DFT results

Crystal	Space group	Case	Functional	Remark	Result	observed
GaAlIn2O6	Cm, #8	-	DFT (PBE)	-	Hill shear modulus 59.34 GPa; Young's modulus E in the Hill approximation 155.5 GPa; highest Γ-point phonon frequency of the simulation cell 730.3 cm^-1; mixing energy relative to InAlO3 and InGaO3 in the C2/m structure 4.52 meV per atom; polycrystalline Poisson's ratio ν (Hill average) 0.310; polycrystalline longitudinal sound velocity 6.202 km s⁻¹	-
8H-ZnS	P63mc, #186	neutral vacant Zn site (site 2 of 4), 48-atom cell, S-rich	DFT-LDA	doubtful: it includes the strain energy of another functional's geometry	E_form 2.46 eV	-
Ni2B	I4/mcm	(101) surface, 4.8 Å film	DFT (PBE)	doubtful	N(E) within ~0.2 eV of EF 0.533 states/eV per atom	-
TiZrSi2 (010)	Pmc21, #26	5.1 Å film	PET-MAD-S 1.6 (machine-learned potential)	-	specific surface energy 2.36 J/m²	-
GeSiCSn	R3m, #160	-	r2SCAN meta-GGA	doubtful: it includes the strain energy of another functional's geometry	E_f 0.35 eV per atom	-
InSr2PO6 (110)	Fm-3m, #225	5.4 Å film	HSE06@PBE	-	valence band maximum below the vacuum level 5.79 eV	-
CaSO4	Pmn21	neutral S vacancy, 24-atom cell	HSEsol	doubtful	theoretical widest gap in the density of states around EF 3.174 eV	-
cubic TiSrO3	-	-	DFT (PBEsol)	-	bulk modulus K 186 GPa	bulk modulus = 173.3 GPa (cubic perovskite)
CrW2HfN2 (110)	P4mm, #99	6.4 Å film	DFT (PBEsol)	doubtful	N(E) within ~0.2 eV of EF 0.577 states/eV per atom	-
WGeSi	I4mm, #107	Sb incorporated on the Ge sublattice, 1 in 9	DFT (PBEsol)	-	lattice parameter a 3.273 angstrom; lattice parameter c 8.092 angstrom; average nearest-neighbor distance at the 10-coordinate dopant site 2.732 angstrom; relative change in volume per atom 1.945 %	-
BaRhAgAs2	I-4m2	-	DFT (PBE)	-	atomic volume 22.9 A^3/atom	-
BiSbTe3	-	Se incorporated on the Te sublattice (next to 2 Bi and 1 Sb) in a sheet, 1 in 12	optB88-vdW	doubtful	conduction band minimum below the vacuum level 4.68 eV	-
PtSb	-	thin (10-10)-oriented layer, about 11 Å thick	DFT (PBE)	-	work function Φ 4.48 eV	-
Mg2KRbF6	P4/mmm, #123	neutral vacant F site (site 1 of 3), 30-atom cell	DFT (PBEsol)	-	total magnetization of the cell 1 μB; max. atomic spin moment ms 0.041 μB	-
rock salt PbSe (110)	-	4.4 Å film	GLLB-SC	-	theoretical bandgap 3.03 eV	bulk PbSe (rocksalt, Fm-3m): band gap = 0.26 eV (direct)
Sn2GeZnO4	Pm, #6	-	mBJ	-	orientationally averaged effective hole mass (harmonic average) 0.710 m0	-